Crystal & Space group & System & Functional & Remark & Total spin magnetic moment of the cell [μB] & Largest on-site spin moment [μB] \\
\hline
InGaP$_2$ & P3m1 & neutral Ga-site vacancy ($\mathrm{V_{Ga}}$) (site 2 of 3), cell size N$_{atoms}$ = 36 & DFT (PBE) & doubtful: the moment doesn't fit the electron count, so bands are partly filled on this k-mesh & 1.222 & 0.182 \\